DFT results

[r2SCAN, for its lowest face] V5W4S (Cmcm): surface energy = 1.11 J/m2, work function = 4.10 eV
[PBEsol, for its lowest face] Rb2Nb40Sb11Te4I2 (No. 44): surface energy = 0.03 J/m2, work function = 4.56 eV
[r2SCAN, for its lowest face] Al (No. 6): surface energy = 0.31 J/m2, work function = 4.11 eV [lab value: Al (Fm-3m): work function 4.26 eV]
[r2SCAN, for its lowest face] Hg3ScHf5N5 (No. 156): surface energy = 0.55 J/m2, work function = 4.49 eV
[r2SCAN, for its lowest face] Ti30WMo6N39 (No. 162): surface energy = 1.90 J/m2, work function = 4.74 eV